PBE+rVV10L predicts that the neutral carbon vacancy (site 3 of 3) in Ta4C3 in No. 160 (28 atoms/cell) has a density of states within about 0.4 eV of the Fermi level of 0.326 states/eV per atom.
RPBE gives a neutral yttrium-on-gold antisite in YAuO2 in No. 194 (in-plane strain: -1.5% biaxial, plane: (0001), cell size: 32 atoms, μi = μi(pure element)) (remark: doubtful: it includes the strain energy of another functional's geometry) a defect formation energy of -2.24 eV.
vdW-DF-C09 predicts that a (100)-oriented FeB-type titanium monosilicide surface (film thickness 6.5 Å) has a density of states within about 0.2 eV of the Fermi level of 0.578 states/eV per atom.
r²SCAN+rVV10 gives a neutral Te vacancy in PtTe in R-3m (28-atom cell) a density of states within about 0.4 eV of the Fermi level of 0.473 states/eV per atom.
DFT (PBEsol) predicts that a (001)-oriented monoclinic hafnium oxide surface in No. 14 (film thickness 5.3 Å) has an ionization energy of 7.12 eV.
PBE+D4 gives a (10-11)-oriented BaCd2P2 surface in No. 164 (film thickness 6.9 Å) (remark: doubtful: it includes the strain energy of another functional's geometry) a surface energy of 0.51 J/m2.
DFT (PBE) predicts that a neutral gallium-on-aluminum antisite in GaAlP2 in No. 160 (28 atoms/cell) has a mean outward shift of the defect site's first shell of neighbours of 0.005 Å and a largest shift of a host atom of 0.006 Å.
DFT (PBEsol) predicts that a neutral gallium-on-phosphorus antisite (site 3 of 4) in InGa3P4 in No. 160 (32 atoms/cell) (remark: doubtful) has a net spin moment of the cell of 0.129 μB and a largest spin moment on one atom of 0.011 μB.
PBE+D3(BJ) gives Na2LiN3O6 in Imm2 an energy of formation of -0.91 eV/atom.
DFT (LDA) predicts that NaLiTaNbO6 in No. 146 has an energy of formation of -2.92 eV/atom.
DFT (LDA) predicts that a two-dimensional (2D) nanosheet of germanium telluride has an electron affinity of 3.65 eV.
DFT (PBE) predicts that Ga2TaNbO8 in No. 122 (remark: doubtful: it includes the strain energy of another functional's geometry) has an energy of mixing from GaNbO4 and GaTaO4 in the I-4m2 structure of 0.541 meV/atom.
DFT (PBE) gives substitutional tin on the indium site in K2NaInP2 in No. 15 (1/4 substitution) a substitution energy of 0.77 eV.
PBE+D3(BJ) gives a two-dimensional (2D) nanosheet of Pt3Te2 in No. 139 (2 monolayers) a cleavage energy of 0.78 J/m2.
PBE0@PBE gives SnGe2N4 in No. 11 a computed smallest direct gap of 2.901 eV.
DFT (PBEsol) gives a (110)-oriented zincblende hafnium carbide surface (film thickness 7.1 Å) an ionization energy of 3.38 eV.